BaZr₆C₃O₆ (P-31m) was studied in PBEsol, where its bulk modulus B equals 117 GPa.

BaPdGe₃ (I4mm) was studied in r2SCAN, where its average volume per atom equals 22 Å3/atom.

Within r2SCAN, K₂La(NO₃)₅·2H₂O (Fdd2) is found to have a density ρ of 2.52 g/cm³, an E_compound − E_competing phases of 0 meV/atom and a cohesive energy Ec of 4.08 eV/atom.

Gd₃Ni₂B₂N₃ (I4/mmm) was studied in r2SCAN (remark: the magnetic order is undecided), where its largest atomic magnetic moment equals 6.93 μ_B, its saturation magnetic polarisation Js equals 0.66 T, its Fermi-level spin polarization magnitude equals 5 % and its lowest energy among non-FM spin configurations, referenced to FM equals -3 meV per magnetic atom.

AgReO3 (Pn-3) was studied in r2SCAN, where its average volume per atom equals 13 Å3/atom.

Within r2SCAN, fcc aluminum is found to have a bulk modulus B of 93 GPa. In experiments on it, the bulk modulus is 70 GPa (approximate).

Sr₂Si₅N₈ (Pmn2₁) was studied in r2SCAN+rVV10, where its ΔHf equals -1.5 eV/atom.

Within r2SCAN, Zn4VS5 (P1) is found to have an average volume per atom of 20 Å3/atom.

Within r2SCAN, NdErB₂N₄ (R32) is found to have an average volume per atom of 12 Å3/atom.

calcium metavanadate (C2/m) was studied in r2SCAN, where its calculated minimum vertical gap between the valence and conduction bands equals 3.23 eV.

Within the study of adsorption in HSE06 (starting from r2SCAN's structures), a NiCuZn₂(111) slab (P4/mmm) (slab: large) is found to have an E_ads(H) from HSE06 of -0.38 eV, a ΔE_ads(CH₃) at the HSE06 level of 0.97 eV and a difference in adsorption energy (H minus CH₃) at the HSE06 level of -1.34 eV.

a Na₅In₂Ga₃O₁₀(11-1) slab (C2/m) was studied in r2SCAN, where its surface energy per unit area equals 0.9 J/m².

Within r2SCAN, CoCuAl2 (P4/mmm) is found to have a largest atomic magnetic moment of 0.91 μ_B, a saturation magnetic polarisation Js of 0.00 T, a Fermi-level spin polarization magnitude of 0.00 % and a lowest energy among non-FM spin configurations, referenced to FM of -11 meV per magnetic atom.

TiRh₃Al₂ (C2/m) was studied in r2SCAN, where its net magnetization equals 0.0 Bohr magnetons per atom.

magnesium phosphide (Ia-3) was studied in r2SCAN, where its ΔHf equals -0.8 eV/atom. Experimentally, Mg3P2 (Ia-3) has a formation enthalpy of -464.42 kJ/mol (298 K).

Within r2SCAN, TaMoSi₂N₅ (R3m) is found to have a ΔHf of -1.1 eV/atom.

Within r2SCAN+U, BaMg₆Al₆Ti₂O₂₀ (R-3) is found to have an average volume per atom of 10 Å3/atom.

Within r2SCAN+rVV10, Ba₁₀LaMoSn₄P₁₂ (P1) is found to have a calculated band gap of 0.2 eV.

Within r2SCAN, YAgSe2 (Pnma) is found to have a calculated band gap of 2.3 eV.

a ThAu₂AlSi(112) slab (P4/nmm) was studied in r2SCAN, where its Ead (intact NH₃, r2SCAN) equals -1.24 eV.

Mn4FeGe3 (P-31m) was studied in r2SCAN, where its average volume per atom equals 14 Å3/atom.

RaH₂ (Fm-3m) was studied in HSE06, where its calculated band gap equals 2.5 eV.

Within r2SCAN, NaAuIn3Bi (Cmcm) is found to have a G of 8 GPa and a Young's modulus E of 23 GPa.

antiperovskite Ti₃TlC was studied in r2SCAN, where its ΔHf equals -0.5 eV/atom.